First-principles data

r2SCAN meta-GGA run on TbMnSi2 (150) surface (Cmcm) finished: surface formation energy = 1.3 J/m²
r2SCAN+rVV10 run on tetragonal TiAl3(001)/hexagonal MoSe2(0001) finished: minimum atom–atom distance between film and substrate = 2.53 Å, interface dipole barrier = -0.226 eV
r2SCAN+rVV10 run on Pd(111)–1L WSSe (S side down) interface finished: energy per unit area to separate the interface into unrelaxed slabs = 1.27 J/m², interlayer distance = 2.27 Å, contact work function = 5.29 eV, VL shift on addition of the two-dimensional layer = -1.08 eV
r2SCAN+rVV10 run on Fm-3m NaCl(100) on P63/mmc WSe2(0001) finished: interfacial work of separation = 0.238 J/m², minimum atom–atom distance between film and substrate = 3.62 Å, interface dipole barrier = -0.0338 eV
r2SCAN+rVV10 run on Fm-3m CaS(100) on Fdd2 Ba3P4(110) finished: interfacial work of separation = 0.394 J/m², minimum atom–atom distance between film and substrate = 2.77 Å, interface dipole barrier = 0.107 eV
r2SCAN+rVV10 with HSE06 band edges run on orthorhombic FeP2(010) deposited on hexagonal ZnO(10-10) finished: valence band offset of the film with respect to the substrate = 1.35 eV, conduction band offset of the film with respect to the substrate = 0.442 eV
r2SCAN+rVV10 with HSE06 band edges run on CaI2 on MoSSe (remark: this method failed a lab check: barrier for holes) finished: valence band offset of the bottom layer with respect to the top layer = 1.51 eV
r2SCAN+rVV10 with HSE06 band edges run on tetragonal BiOBr(001) deposited on cubic Si(100) finished: valence band offset of the film with respect to the substrate = -3.02 eV, conduction band offset of the film with respect to the substrate = -1.35 eV
r2SCAN+rVV10 run on tetragonal Sn(100)/orthorhombic FeAl6(100) finished: interfacial work of separation = 1.37 J/m², minimum atom–atom distance between film and substrate = 2.72 Å, contact potential difference V_CPD = 0.135 eV
r2SCAN meta-GGA run on CaZn2Al4 (Cmmm) finished: enthalpy of formation = -0.2 eV/atom
r2SCAN+rVV10 run on P21/m ZrSe3(001) on Pbca HfO2(010) finished: interfacial work of separation = 0.401 J/m², minimum atom–atom distance between film and substrate = 2.94 Å, interface dipole barrier = -0.769 eV
r2SCAN+rVV10 with HSE06 band edges run on MoxW1−xSe2 (x = 0.5)/MoSSe heterobilayer (remark: this method failed a lab check: barrier for holes) finished: valence band offset of the bottom layer with respect to the top layer = -0.160 eV